First-principles data

compound  symmetry  system  method  remark  result
Cd$_{5}$S$_{2}$Te$_{4}$Zn  P1  I$_{\mathrm{Te}}$ (site 3 of 4), 1 in 8  PET-OMat-S (machine-learned potential)  -  substitutional energy 0.22 eV
YPt5Pd2  Pbam  Ni substituting for Pd, 1 in 8  PBEsol  -  density of states within about 0.4 eV of the Fermi energy 1.065 states/eV per atom; spin polarisation in the vicinity of the Fermi level -4.42 %; net magnetic moment of the simulation cell (spin only) 1.109 Bohr magnetons; maximum local spin moment 0.465 Bohr magnetons
Co2Pt2Ni3  I4/mmm  (101) surface, 7.8 Å film  r2SCAN  -  specific surface energy 2.24 J m-2
CuPS (010)  Pnma  7.1 Å film  LDA  doubtful: it includes the strain energy of another functional's geometry  specific surface energy 0.71 J m-2
SnVW$_{4}$  Amm2  -  LDA  doubtful: it includes the strain energy of another functional's geometry  formation energy referenced to the Cmmm phases of V$_{5}$Sn and W$_{5}$Sn 22.30 meV per atom
V3Mo5N8  P-6m2  -  PET-OMat-S (machine-learned potential)  -  elastic stiffness constant C$_{44}$ 221.2 GPa; ν$_{H}$ 0.241
YPt2Al  R-3m  (11-20) surface, 6.5 Å film  HSEsol  -  E$_{vac}$ − E$_{F}$ 4.15 eV
ZrCuGaGe  P4/nmm  neutral Ge vacancy, 32-atom cell  PBEsol  -  density of states within about 0.4 eV of the Fermi energy 0.525 states/eV per atom
In$_{5}$Ti$_{2}$  -  (100) surface slab, about 10 Å thick, with Ga for the outermost In  PBEsol  -  density of states within about 0.2 eV of the Fermi energy 0.873 states/eV per atom; spin polarisation in the vicinity of the Fermi level 3.44 %; maximum local spin moment 0.680 Bohr magnetons
beta-Cr$_{2}$N  -  -  HSE06  -  density of states within about 0.2 eV of the Fermi energy 0.604 states/eV per atom
AgAlCr$_{4}$S$_{8}$  F-43m  neutral Ag$_{\mathrm{i}}$, 28-atom cell  r2SCAN+rVV10  not the ground state; doubtful: the moment doesn't fit the electron count, so bands are partly filled on this k-mesh  net magnetic moment of the simulation cell (spin only) 24.89 Bohr magnetons; maximum local spin moment 3.023 Bohr magnetons
ordered FeTe$_{1.5}$Se$_{0.5}$  Pm  neutral Vac$_{\mathrm{Se}}$, 24-atom cell  PBE0  -  calculated max. energy gap near E$_{F}$ 1.751 eV; calculated E$_{gap}$ (HOMO-LUMO) 1.751 eV